Calculated properties

r2SCAN predicts that Y2Co2I in P63/mmc has a D_calc of 5.98 g/cc, a formation energy ΔE_cp relative to the most competing phases of -23 meV/atom, a cohesion energy of 4.37 eV per atom and a N(E_F) of 0.36 per eV per atom.
r2SCAN+rVV10 gives monoclinic thallium scandium selenide (Tl3ScSe3) in P21/m a D_calc of 7.35 g/cc, a formation energy ΔE_cp relative to the most competing phases of 5 meV/atom and a cohesion energy of 3.78 eV per atom.
r2SCAN+rVV10 gives Hg2GeSiAs4 in I-4 a D_calc of 6.81 g/cc, a formation energy ΔE_cp relative to the most competing phases of 43 meV/atom, a cohesion energy of 2.84 eV per atom and a N(E_F) of 0.00 per eV per atom.
r2SCAN+rVV10 predicts that monoclinic Ag2CdGeTe3S in Cm has a D_calc of 5.84 g/cc, a formation energy ΔE_cp relative to the most competing phases of 34 meV/atom and a cohesion energy of 3.00 eV per atom.
r2SCAN gives Rb2Zn3S4 in Ibam a D_calc of 3.81 g/cc, a formation energy ΔE_cp relative to the most competing phases of -25 meV/atom and a cohesion energy of 3.13 eV per atom.
r2SCAN+rVV10 predicts that rhombohedral CaZnTeSe in R3m has a D_calc of 4.08 g/cc, a formation energy ΔE_cp relative to the most competing phases of 234 meV/atom and a cohesion energy of 3.48 eV per atom.
r2SCAN+rVV10 gives orthorhombic rubidium strontium bismuth oxide (RbSr2BiO5) in Immm a D_calc of 5.96 g/cc, a formation energy ΔE_cp relative to the most competing phases of -29 meV/atom and a cohesion energy of 4.57 eV per atom.
r2SCAN+rVV10 gives tetragonal calcium zinc germanide (CaZn2Ge2) in I4/mmm a D_calc of 5.55 g/cc, a formation energy ΔE_cp relative to the most competing phases of 15 meV/atom, a cohesion energy of 3.12 eV per atom and a N(E_F) of 0.22 per eV per atom.